crystal  symmetry  case  method  result  experimental value
TiZn$_{2}$O$_{4}$  P4$_{3}$22, tetragonal  silver at the zinc position (6-fold site), 1 in 8  DD-r2SCANH  theoretical largest spacing between adjacent energy levels near the Fermi level 2.156 eV; theoretical occupied-unoccupied gap 2.156 eV; net spin magnetization integrated over the cell 1 μB; largest local magnetic moment (spin contribution) 0.521 μB  undoped TiZn2O4 (cubic inverse spinel, Fd-3m): optical gap 3.44 eV (direct Tauc plot, phase assigned within multiphase powder, diffuse reflectance Tauc plot)
ordered In$_{0.125}$Ga$_{0.5}$Al$_{0.375}$N  Cm, monoclinic  -  r2SCANh  theoretical largest spacing between adjacent energy levels near the Fermi level 3.075 eV; theoretical occupied-unoccupied gap 3.075 eV  -